Rb$_{2}$LiGaAs$_{2}$ [Ibam] was studied in r2SCAN with spin–orbit coupling, where its valence-band spin splitting equals 0.00 meV, its valence-band spin-splitting coefficient α equals 0.00 eV Å, its CB spin splitting equals 0.00 meV and its spin-splitting coefficient α$_{CB}$ equals 0.00 eV Å.
Within r2SCAN with spin–orbit coupling, Ca$_{4}$MgF$_{10}$ [I4/m] is found to have a valence-band spin splitting of 0.00 meV, a valence-band spin-splitting coefficient α of 0.00 eV Å, a CB spin splitting of 0.00 meV and a spin-splitting coefficient α$_{CB}$ of 0.00 eV Å.
Within r2SCAN with spin–orbit coupling, trirubidium hydrogen diselenate [C2/m] is found to have a valence-band spin splitting of 0.00 meV, a valence-band spin-splitting coefficient α of 0.00 eV Å, a CB spin splitting of 0.00 meV and a spin-splitting coefficient α$_{CB}$ of 0.00 eV Å.
Within r2SCAN with spin–orbit coupling, Zn$_{4}$Ta$_{2}$O$_{9}$ [P$\bar{1}$] is found to have a valence-band spin splitting of 0.00 meV, a valence-band spin-splitting coefficient α of 0.00 eV Å, a CB spin splitting of 0.00 meV and a spin-splitting coefficient α$_{CB}$ of 0.00 eV Å.
beta-krypton difluoride was studied in r2SCAN with spin–orbit coupling, where its valence-band spin splitting equals 0.00 meV, its valence-band spin-splitting coefficient α equals 0.00 eV Å, its CB spin splitting equals 0.00 meV and its spin-splitting coefficient α$_{CB}$ equals 0.00 eV Å.
Within r2SCAN with spin–orbit coupling, Rb$_{2}$BeGeCl$_{6}$ [R3m] is found to have a valence-band spin splitting of 4 meV, a CB spin splitting of 0.00 meV and a spin-splitting coefficient α$_{CB}$ of 0.06 eV Å.
Ba$_{4}$SrSn$_{5}$O$_{15}$ [P4/mmm] was studied in r2SCAN with spin–orbit coupling, where its valence-band spin splitting equals 0.00 meV, its valence-band spin-splitting coefficient α equals 0.00 eV Å, its CB spin splitting equals 0.00 meV and its spin-splitting coefficient α$_{CB}$ equals 0.00 eV Å.
Within r2SCAN with spin–orbit coupling, C$_{11}$H$_{11}$N$_{3}$O [P$\bar{1}$] is found to have a valence-band spin splitting of 0.00 meV, a valence-band spin-splitting coefficient α of 0.00 eV Å, a CB spin splitting of 0.00 meV and a spin-splitting coefficient α$_{CB}$ of 0.00 eV Å.